Simulation summary

Experimentally, unstrained SnO (P4/nmm) has a band gap of 0.7 eV (indirect, optical absorption). Within PBE+D3(BJ), α-SnO in P4/nmm (biaxially strained by -0.8% in the (001) plane) is found to have a calculated bandgap energy of 0.00 eV.

Ge2Si3 in C2/m (biaxially strained by +2% in the (001) plane) was studied in LDA, where its calculated Eg^dir equals 0.704 eV.

Within mBJ, MgCdZn4O6 in Cm is found to have a CBM effective mass of 0.36 m0.

HgMg3S3Se in P3m1 was studied in GGA-PBE, where its C13 equals 33.90 GPa, its C33 equals 85.54 GPa and its C44 equals 14.83 GPa.